Calculated properties

| Crystal | Symmetry | System | experiment | Theory | Remark | Result |
|---|---|---|---|---|---|---|
| trigonal LuLaO3(11-20) surface | #156 | thickness t = 7.5 Å | - | DFT-PBE | - | electron affinity χ 1.4 eV |
| cubic Sr3Ca | #221 | - | - | DFT-PBEsol | - | N(E) within ~0.2 eV of EF 1.249 states/eV per atom; average band velocity magnitude at EF 2.814 10⁵ m/s |
| hcp Tl | - | -1% biaxial strain in the (0001) plane | unstrained Tl (α, A3, P63/mmc): a = 3.457, c = 5.525 Å | DFT-PBE | - | length of lattice vector a 3.581 angstrom; c-axis length 5.635 angstrom |
| monoclinic AuNaO2 | #12 | - | - | DFT-PBE | doubtful | E_form -0.7 eV/atom |